With r2SCAN+rVV10, we obtain for NiAl(110) on SrF2(111) (fluorite structure) (remark: this method failed a lab check: a work of adhesion's change between two substrates) an interfacial cleavage energy of 0.500 J/m^2, a work of adhesion (lesser of the work of separation and twice the metal surface energy) of 0.500 J/m^2 and an equilibrium contact angle of 139 degrees.
With r2SCAN+rVV10, we obtain for CdZnTe2(001) [zincblende (100)]/NaCl(100) a work of separation (WoS) of 0.221 J/m^2, a minimum interfacial distance of 2.59 angstrom and a potential step due to the interface dipole of 1.08 eV.
With r2SCAN+rVV10, we obtain for Au(100)/MnO2(100) (remark: this method failed a lab check: work of separation) a work of separation (WoS) of 1.24 J/m^2.
Calculations on Pnma SrIn2O4(001) on P-3m1 La2O3(0001) with r2SCAN+rVV10 yield a work of separation (WoS) of 1.35 J/m^2, a minimum interfacial distance of 2.19 angstrom and a potential step due to the interface dipole of 0.0690 eV.